First-principles data

- InGaZnO₄ in the amorphous state, O atom (bonded to 2 In and 1 Ga; 3.82 Å from the defect) at interstitial H (charge -1; as H on metal; nearest metals Zn at 1.6 Å, Zn at 1.7 Å, Ga at 2.5 Å, Ga at 2.8 Å and In at 3.5 Å): DFT (r2SCAN) (remark: not checked against measurements; a learned potential made the glass; usually not the lowest form at this charge; includes a lasting rearrangement of the glass; without the cell's charged background, about 0.2 eV higher per unit of positive charge; with the core hole its sign may differ) initial-state O 1s binding-energy shift (relative to its element's mean in the defect-free film) -0.56 eV, initial-state O 1s binding-energy shift (relative to the same atom without the defect) -0.17 eV